At the transition-state theory on optB88-vdW//r2SCAN+rVV10 level, the reaction [C7H8N]* + HfCl4 → Cl* + [C7H8N]HfCl3 at a full inhibitor layer of p-toluidine (bound by toluidine → C7H8N* + ½ H2; 4.0 per nm²), less one molecule per cell, on bare Cu(111) slab (supercell area 1.48 nm², p_gas = 10 Pa) (remark: not checked against measurements; from a constrained structure, not a true saddle; the products lie above the transition state; the top may be a constrained point on the way into the layer; with estimated vibrations) shows a log10 of the net rate per site in s⁻¹, ignoring competing reactions (150 °C) of -5.7, a log10 of the net rate per site in s⁻¹, ignoring competing reactions (250 °C) of -1.3 and a log10 of the net rate per site in s⁻¹, ignoring competing reactions (350 °C) of -0.6.
At the transition-state theory on ωB97M-V//r2SCAN+rVV10 level, the reaction O-H* + HfCp(NMe2)3 → O-Hf(C5H5)(NMe2)2* + HNMe2 (HfCp(NMe2)3 = (cyclopentadienyl)tris(dimethylamido)hafnium) on α-cristobalite SiO2(101) with 4.9 single silanols per nm² (1.63 nm² cell, gas at 10 Pa) (remark: r2SCAN+rVV10 missed its lab check on sticking probabilities; a lower path may exist) shows a log10 of the net rate per site in s⁻¹, ignoring competing reactions (150 °C) of 4.1, a log10 of the net rate per site in s⁻¹, ignoring competing reactions (250 °C) of 4.1, a log10 of the net rate per site in s⁻¹, ignoring competing reactions (350 °C) of 3.9 and a log10 of the net rate per site in s⁻¹, ignoring competing reactions (450 °C) of 3.5.
According to transition-state theory on rev-vdW-DF2//r2SCAN+rVV10, the reaction O-H* + MoO2Cl2 → O-MoO2Cl* + HCl at a full inhibitor layer of aniline (bound by aniline + OH* → C6H6N* + H2O; 3.6 per nm²), less one molecule per cell, on wurtzite-structure (B4) CoO(0001) with 5.7 bridging OH per nm², standing in for the native oxide of cobalt (supercell area 1.40 nm², p_gas = 10 Pa) (remark: not checked against measurements; the reference layer relaxed to a lower form; this method nearly closes the oxide's gap; with estimated vibrations) has a log10 of the net rate per site in s⁻¹, ignoring competing reactions (250 °C) of 0.3, a log10 of the net rate per site in s⁻¹, ignoring competing reactions (400 °C) of 2.9 and a log10 of the net rate per site in s⁻¹, ignoring competing reactions (550 °C) of 2.9.
At the transition-state theory on ωB97M-V//r2SCAN+rVV10 level, the reaction [C8H11O2Si]* + Mo(CO)6 → [C8H11O2Si]Mo(CO)5* + CO at a full inhibitor layer of trimethoxy(phenyl)silane (bound by SiPh(OMe)3 + H* → SiC8H11O2* + CH4O; 1.8 per nm²) on a-Al2O3 with an OH site density of 7.2 sites/nm² (supercell area 1.11 nm², p_gas = 10 Pa) (remark: not checked against measurements; one patch of a glass that a learned potential made; the slab has a lower form; with estimated vibrations) shows a log10 of the net rate per site in s⁻¹, ignoring competing reactions (150 °C) of -7.0, a log10 of the net rate per site in s⁻¹, ignoring competing reactions (250 °C) of -5.6 and a log10 of the net rate per site in s⁻¹, ignoring competing reactions (350 °C) of -4.6.
At the transition-state theory on optB88-vdW//r2SCAN+rVV10 level, the reaction Hf(NMe2)4 → C8H23HfN4* + H* (by C-H scission; Hf(NMe2)4 = tetrakis(dimethylamido)hafnium) at a full inhibitor layer of butanethiol (bound by BuSH → C4H9S* + H*; 4.4 per nm²) on bare NiSi(010) slab cut from the Pnma cell with b as its shortest edge (supercell area 1.13 nm², p_gas = 10 Pa) (remark: not checked against measurements; a product has no bond to the surface, and might desorb; assumes that the H is carried off; crowded by its periodic images; the slab has a lower form; with estimated vibrations) shows a log10 of the net rate per site in s⁻¹, ignoring competing reactions (150 °C) of -27.4, a log10 of the net rate per site in s⁻¹, ignoring competing reactions (250 °C) of -23.8 and a log10 of the net rate per site in s⁻¹, ignoring competing reactions (350 °C) of -21.2.
According to transition-state theory on rev-vdW-DF2//r2SCAN+rVV10, the reaction [C4H9S]* + TaCl5 → Cl* + [C4H9S]TaCl4 at a full inhibitor layer of butanethiol (bound by BuSH → C4H9S* + ½ H2; 5.7 per nm²) on bare Ru(0001) slab (supercell area 1.57 nm², p_gas = 10 Pa) (remark: not checked against measurements; from a constrained structure, not a true saddle; the top may be a constrained point on the way into the layer; with estimated vibrations) has a log10 of the net rate per site in s⁻¹, ignoring competing reactions (250 °C) of -19.8, a log10 of the net rate per site in s⁻¹, ignoring competing reactions (400 °C) of -15.7 and a log10 of the net rate per site in s⁻¹, ignoring competing reactions (550 °C) of -13.0.
According to transition-state theory on rev-vdW-DF2//r2SCAN+rVV10, the reaction Hf(NO3)4 → HfN4O12* (with its ring open) at a full inhibitor layer of aniline (bound by aniline → C6H6N* + ½ H2; 2.7 per nm²) on bare W(110) slab (supercell area 1.48 nm², p_gas = 10 Pa) (remark: not checked against measurements; from a constrained structure, not a true saddle; the adsorbed precursor is ionized, so this holds only at about one per cell; the inhibitors move aside, over an unknown barrier; with estimated vibrations) has a log10 of the net rate per site in s⁻¹, ignoring competing reactions (150 °C) of 4.1, a log10 of the net rate per site in s⁻¹, ignoring competing reactions (250 °C) of 4.0 and a log10 of the net rate per site in s⁻¹, ignoring competing reactions (350 °C) of 4.0.
At the transition-state theory on optB88-vdW//r2SCAN+rVV10 level, the reaction [C5H8N]* + Ru(tmm)(CO)3 → [C5H8N]Ru(tmm)(CO)2* + CO (Ru(tmm)(CO)3 = tricarbonyl(trimethylenemethane)ruthenium) at a full inhibitor layer of pentanenitrile (bound by BuCN → C5H8N* + ½ H2; 2.8 per nm²), less one molecule per cell, on clean (100)-oriented TiN surface (supercell area 1.78 nm², p_gas = 10 Pa) (remark: not checked against measurements; a higher saddle may lie on the way; an unconfirmed saddle; with estimated vibrations) shows a log10 of the net rate per site in s⁻¹, ignoring competing reactions (150 °C) of -12.5, a log10 of the net rate per site in s⁻¹, ignoring competing reactions (250 °C) of -10.5 and a log10 of the net rate per site in s⁻¹, ignoring competing reactions (350 °C) of -9.2.
According to transition-state theory on HSE06-D3(BJ)//r2SCAN+rVV10, the reaction [C5H7O2]* + HfCpCl3 → Cl* + [C5H7O2]Hf(C5H5)Cl2* (HfCpCl3 = trichloro(cyclopentadienyl)hafnium) at a full inhibitor layer of acetylacetone (enol) (bound by Hacac + OH* → C5H7O2* + H2O; 3.3 per nm²) on amorphous HfO2 with 6.7 OH per nm² (1.19 nm² cell, gas at 10 Pa) (remark: not checked against measurements; from a constrained structure, not a true saddle; in the adsorbed product the ligand only bridges to the surface; one patch of a glass that a learned potential made; the product can fall back, so it assumes a further step that takes 1 s; the true top may be higher; with estimated vibrations) has a log10 of the net rate per site in s⁻¹, ignoring competing reactions (150 °C) of -11.3, a log10 of the net rate per site in s⁻¹, ignoring competing reactions (250 °C) of -11.4 and a log10 of the net rate per site in s⁻¹, ignoring competing reactions (350 °C) of -12.0.
According to transition-state theory on r2SCAN+rVV10, the reaction [C9H21NO3Si]H* + Ru(EtCp)2 → [C9H21NO3Si]Ru(EtCp)* + EtCpH (Ru(EtCp)2 = bis(ethylcyclopentadienyl)ruthenium) at a full inhibitor layer of (3-aminopropyl)triethoxysilane (bound by APTES → SiC9H22NO3* + H*; 1.7 per nm²) on amorphous Si3N4 with 4.3×10¹⁴ cm⁻² NH2 and 4.3×10¹⁴ cm⁻² NH (supercell area 1.16 nm², p_gas = 10 Pa) (remark: not checked against measurements; a spectator ligand has slipped on or left its metal; an unconfirmed saddle; its edge-sharing tetrahedra may be unusually reactive; one patch of a glass that a learned potential made; the reference layer relaxed to a lower form; the separated products may be too high; the slab has a lower form; with estimated vibrations) has a log10 of the net rate per site in s⁻¹, ignoring competing reactions (150 °C) of -34.7, a log10 of the net rate per site in s⁻¹, ignoring competing reactions (250 °C) of -28.4 and a log10 of the net rate per site in s⁻¹, ignoring competing reactions (350 °C) of -24.0.
According to transition-state theory on r2SCAN+rVV10, the reaction MoO2Cl2 → MoO2Cl* + Cl* at a full inhibitor layer of butanethiol (bound by BuSH → C4H9S* + ½ H2; 5.7 per nm²), less one molecule per cell, on bare Ir(111) slab (supercell area 1.59 nm², p_gas = 10 Pa) (remark: not checked against measurements; from a constrained structure, not a true saddle; the adsorbed precursor is ionized, so this holds only at about one per cell; the product can fall back, so it assumes a further step that takes 1 s; the top may be a constrained point on the way into the layer; with estimated vibrations) has a log10 of the net rate per site in s⁻¹, ignoring competing reactions (250 °C) of 2.6, a log10 of the net rate per site in s⁻¹, ignoring competing reactions (400 °C) of 0.7 and a log10 of the net rate per site in s⁻¹, ignoring competing reactions (550 °C) of -1.8.
According to transition-state theory on r2SCAN+rVV10, the reaction Ru(acac)(CO)2* + H2 → RuH(CO)2* + Hacac on amorphous WO3 with 4.1 OH per nm² (a model of tungsten's native oxide), carrying the product of O-H* + Ru(acac)2(CO)2 → O-Ru(acac)(CO)2* + Hacac (1.46 nm² cell, gas at 10 Pa) (remark: not checked against measurements; a lower path may exist; one patch of a glass that a learned potential made; the precursor's own reaction is doubtful) has a log10 of the net rate per site in s⁻¹, ignoring competing reactions (150 °C) of -14.9, a log10 of the net rate per site in s⁻¹, ignoring competing reactions (250 °C) of -11.7, a log10 of the net rate per site in s⁻¹, ignoring competing reactions (350 °C) of -9.5 and a log10 of the net rate per site in s⁻¹, ignoring competing reactions (450 °C) of -7.8.